Zr2SiGe3 (space group Cm); DFT-PBE (remark: doubtful: it includes the strain energy of another functional's geometry); energy of mixing ΔE_mix (reference states: ZrGe2 and ZrSi2, both in space group Cmcm): 12.97 meV/atom